crystal; system; method; remark; result
am-Ga₂O₃; "O atom (bonded to 3 Ga; 2.89 Å from the defect) (the lower in coupling of 2 such) at an O vacancy holding one H (charge +1; as H on metal; the missing O was bonded to 3 Ga; nearest metals Ga at 1.7 Å, Ga at 1.9 Å, Ga at 2.8 Å, Ga at 2.9 Å and Ga at 3.2 Å)"; HSE06 on r2SCAN geometries; "such values missed their lab check; a learned potential made the glass"; oxygen-17 quadrupolar coupling C_Q 5.16 MHz
amorphous In-Ga oxide (In:Ga = 1:2); "O atom (bonded to 2 In and 1 Ga; 3.20 Å from the defect) at an O vacancy (charge +2; the missing O was bonded to 1 In and 2 Ga; nearest metals Ga at 2.1 Å, Ga at 2.2 Å, In at 2.9 Å, In at 3.3 Å and Ga at 3.4 Å)"; HSE06 on r2SCAN geometries; "such values missed their lab check; a learned potential made the glass"; oxygen-17 quadrupolar coupling C_Q 5.25 MHz
amorphous In-Ga-Zn oxide (In:Ga:Zn = 1:3:6); "O atom (bonded to 1 Ga and 3 Zn; 3.19 Å from the defect) at an O vacancy (charge +2; the missing O was bonded to 2 Ga and 1 Zn; nearest metals Ga at 1.8 Å, Zn at 1.9 Å, Ga at 2.7 Å, In at 3.1 Å and Zn at 3.1 Å)"; HSE06 on r2SCAN geometries; "such values missed their lab check; a learned potential made the glass; the sign means little, as η is near 1"; oxygen-17 quadrupolar coupling C_Q -4.61 MHz
amorphous oxide with a metal composition of In:Ga:Zn = 3:1:1; "O atom (bonded to 2 In and 2 Ga; to 2 In and 1 Ga without the defect; 3.16 Å from the defect) at interstitial H (charge +1; as a hydroxyl; nearest metals Zn at 2.3 Å, In at 2.6 Å, In at 2.6 Å, In at 2.6 Å and In at 3.0 Å)"; HSE06 on r2SCAN geometries; "such values missed their lab check; a learned potential made the glass; the structure isn't a minimum in HSE06; includes a lasting rearrangement of the glass"; oxygen-17 quadrupolar coupling C_Q 4.36 MHz
amorphous In-Ga-Zn oxide (In:Ga:Zn = 2:1:3); "O atom (bonded to 1 Ga and 3 Zn; to 1 Ga and 2 Zn without the defect; 2.42 Å from the defect) at interstitial H (charge -1; as H on metal; nearest metals Ga at 1.6 Å, In at 1.9 Å, Zn at 2.7 Å, Zn at 3.0 Å and Ga at 3.2 Å)"; HSE06 on r2SCAN geometries; "such values missed their lab check; a learned potential made the glass; usually not the lowest form at this charge"; oxygen-17 quadrupolar coupling C_Q 1.66 MHz
amorphous oxide with a metal composition of In:Ga:Zn = 3:2:1; O atom (bonded to 2 In and 1 Zn at 2.00 to 2.12 Å), quenched sample no. 7, free of defects; LAK on r2SCAN geometries; "such values missed their lab check; a learned potential made the glass; the sign means little, as η is near 1"; oxygen-17 quadrupolar coupling C_Q -3.48 MHz
am-In₂O₃; "O atom (bonded to 2 In; to 3 In without the defect; 1.49 Å from the defect) at interstitial H (charge -1; as a hydroxyl; nearest metals In at 2.3 Å, In at 2.7 Å, In at 2.7 Å, In at 2.8 Å and In at 3.1 Å)"; HSE06 on r2SCAN geometries; "such values missed their lab check; a learned potential made the glass; it may ionize in a larger cell; metals trap two of the electrons, and in HSE06 such forms are almost never as stable as charge +1; includes a lasting rearrangement of the glass"; oxygen-17 quadrupolar coupling C_Q -4.56 MHz
amorphous In-Ga oxide (In:Ga = 1:5); "O atom (bonded to 1 In and 3 Ga; 3.08 Å from the defect) at interstitial H (charge +1; as a hydroxyl; nearest metals Ga at 2.5 Å, In at 2.6 Å, Ga at 2.6 Å, Ga at 2.7 Å and In at 2.8 Å)"; DFT (r2SCAN); "such values missed their lab check; a learned potential made the glass"; "oxygen-17 quadrupolar coupling C_Q 3.04 MHz; EFG tensor asymmetry 0.35"
amorphous In-Zn oxide (In:Zn = 1:2); "O atom (bonded to 1 In and 3 Zn; 2.85 Å from the defect) at an O vacancy (charge 0; the missing O was bonded to 2 In and 1 Zn; nearest metals Zn at 1.6 Å, In at 1.7 Å, In at 1.8 Å, In at 3.3 Å and Zn at 3.6 Å)"; DFT (r2SCAN); "such values missed their lab check; a learned potential made the glass"; "oxygen-17 quadrupolar coupling C_Q -1.25 MHz; EFG tensor asymmetry 0.80"
amorphous indium-zinc oxide (2:1 In:Zn); "O atom (bonded to 3 In and 1 Zn; 3.66 Å from the defect) at an O vacancy holding one H (charge +1; as H on metal; the missing O was bonded to 3 In and 1 Zn; nearest metals In at 2.0 Å, Zn at 2.2 Å, In at 2.2 Å, In at 2.7 Å and Zn at 3.3 Å)"; HSE06 on r2SCAN geometries; "such values missed their lab check; a learned potential made the glass"; oxygen-17 quadrupolar coupling C_Q -1.92 MHz
amorphous gallium-zinc oxide (1:2 Ga:Zn); "O atom (bonded to 4 Zn; 3.83 Å from the defect) at interstitial H (charge +1; as a hydroxyl; nearest metals Ga at 2.4 Å, Zn at 2.4 Å, Zn at 2.5 Å, Zn at 2.9 Å and Zn at 3.0 Å)"; DFT (r2SCAN); "such values missed their lab check; a learned potential made the glass; includes a lasting rearrangement of the glass"; "oxygen-17 quadrupolar coupling C_Q 1.63 MHz; EFG tensor asymmetry 0.53"
amorphous indium-gallium oxide (2:1 In:Ga); "O atom (neighbours Ga at 2.03 Å (which has 5 O), In at 2.08 Å (4 O), In at 2.14 Å (6 O); 2.39 Å from the defect) at an O vacancy (charge +2; the missing O was bonded to 4 In; nearest metals In at 2.2 Å, In at 2.4 Å, In at 2.6 Å, In at 2.7 Å and In at 3.5 Å)"; HSE06 on r2SCAN geometries; "such values missed their lab check; a learned potential made the glass"; "oxygen-17 quadrupolar coupling C_Q 4.22 MHz; EFG tensor asymmetry 0.39"
amorphous indium-zinc oxide (1:1 In:Zn); "O atom (bonded to 1 In and 3 Zn; 3.15 Å from the defect) at interstitial H (charge +1; as a hydroxyl; nearest metals Zn at 2.5 Å, Zn at 2.5 Å, Zn at 2.5 Å, In at 2.7 Å and In at 2.8 Å)"; DFT (r2SCAN); "such values missed their lab check; a learned potential made the glass; includes a lasting rearrangement of the glass"; "oxygen-17 quadrupolar coupling C_Q -2.10 MHz; EFG tensor asymmetry 0.38"
amorphous oxide with a metal composition of In:Ga:Zn = 1:2:1; "O atom (bonded to 1 In and 2 Ga; 3.77 Å from the defect) at interstitial H (charge -1; as a hydroxyl; nearest metals Ga at 2.3 Å, Ga at 2.4 Å, In at 2.5 Å, Ga at 2.6 Å and In at 2.9 Å)"; DFT (r2SCAN); "such values missed their lab check; a learned potential made the glass; metals trap two of the electrons, and in HSE06 such forms are almost never as stable as charge +1; includes a lasting rearrangement of the glass"; "oxygen-17 quadrupolar coupling C_Q 5.15 MHz; EFG tensor asymmetry 0.67"
a-InGaZnO₄ obtained at a quenching rate of 3 K ps⁻¹; "O atom (bonded to 2 In and 1 Ga; 2.87 Å from the defect) at interstitial H (charge +1; as a hydroxyl; nearest metals Ga at 2.5 Å, In at 2.7 Å, Ga at 2.9 Å, In at 3.1 Å and Zn at 3.1 Å)"; HSE06 on r2SCAN geometries; "such values missed their lab check; a learned potential made the glass"; oxygen-17 quadrupolar coupling C_Q 5.45 MHz
amorphous In-Ga-Zn oxide (In:Ga:Zn = 5:1:6); "O atom (bonded to 2 In and 2 Zn; 3.24 Å from the defect) at interstitial H (charge -1; as H on metal; nearest metals Zn at 1.6 Å, In at 2.0 Å, Zn at 2.4 Å, Zn at 2.6 Å and Zn at 3.2 Å)"; DFT (r2SCAN); "such values missed their lab check; a learned potential made the glass; usually not the lowest form at this charge; includes a lasting rearrangement of the glass"; "oxygen-17 quadrupolar coupling C_Q -2.08 MHz; EFG tensor asymmetry 0.24"